Computed values

According to r²SCAN+rVV10, BaAl2Se4 (P4/nbm, No. 125) has a calculated band gap of 3.48 eV.

At the r²SCAN+U level, Pb2VMoO6 (P21/c, No. 14) shows a calculated band gap of 0.60 eV.

According to DFT-HSE06, LuSBr (Pmmn, No. 59) has a calculated band gap of 3.84 eV.

According to DFT-r2SCAN, Rb3Gd2O5 (Pm, No. 6) has a calculated band gap of 2.21 eV.

According to r²SCAN+rVV10, KMgBr3 (Pm-3m) has a calculated band gap of 3.66 eV.

At the DD-r²SCANH with spin-orbit coupling level, LiTeF5 (P4/n, No. 85) shows a calculated band gap of 9.49 eV.

At the DFT-HSE06 level, ordered La2SnBr0.5Cl1.5 (P-3m1, No. 164) shows a calculated band gap of 0.60 eV.

At the DFT-HSE06 level, ordered W0.5Mo0.5Te2 (P-6m2, No. 187) shows a calculated band gap of 1.20 eV.